First-principles data

Compound  Symmetry  Theory  Remark  Formation energy [eV atom⁻¹]
Pb5S2SeTe2  Imm2  DFT (LDA)  doubtful: it includes the strain energy of another functional's geometry  -0.47
VW3B8  P6/mmm  RPA@r2SCAN  -  -0.22
InGeI3  Cmcm  DFT (LDA)  doubtful: it includes the strain energy of another functional's geometry  -0.66
LaNiCu2  P-1  GAM  doubtful: it includes the strain energy of another functional's geometry  -0.04
W2PtPd3  Pmm2  DFT-HSE06  doubtful: it includes the strain energy of another functional's geometry  -0.19
Ti6O2N  P42/mnm  DFT-PBEsol  -  -1.77
AgBSe2  I-42d  rev-vdW-DF2  doubtful: it includes the strain energy of another functional's geometry  -0.04
Ba2Co5Ge4  C2/m  PET-OMat-S (machine-learned potential)  -  -0.30
Rb2ThPbS4  P2/m  r2SCAN+rVV10  doubtful: it includes the strain energy of another functional's geometry  -1.70
W2MoCrN4  P-6m2  DFT-r2SCAN  -  -0.33
Cs2PdS2  Immm  optB86b-vdW  doubtful: it includes the strain energy of another functional's geometry  -1.05
SrCa5HfO8  Immm  DFT-PBEsol  -  -3.17
Rb2LiCrI6  P-3m1  r2SCAN+rVV10  doubtful: it includes the strain energy of another functional's geometry  -1.45
Y4Fe4InGa  C2/m  SOGGA11  -  -0.33
Sr3In4Ge2  C2/m  DFT-HSE06  doubtful: it includes the strain energy of another functional's geometry  -0.49
PdZn5  Amm2  rev-vdW-DF2  doubtful: it includes the strain energy of another functional's geometry  -0.18
Sr2CaNi9  R3m  DFT-PBEsol  -  -0.05
Sc3PdCu2Zn3  P-62m  DFT-PBEsol  -  -0.43
TiReMoS3Se3  Cm  PET-OMAD-S (machine-learned potential)  doubtful: it includes the strain energy of another functional's geometry  -0.83
Mn2Ir2Ni5  C2/m  DFT-r2SCAN  -  -0.12
Ca4Cu3NiSi8  C2/m  DFT-r2SCAN  -  -0.36
Na2AuCoO4  Amm2  DFT-r2SCAN  not the ground state  -1.16
MnFeCo4Ni8  Cm  PET-OMat-S (machine-learned potential)  -  0.01
Re2SSe3  P-1  DFT (LDA)  doubtful: it includes the strain energy of another functional's geometry  -0.50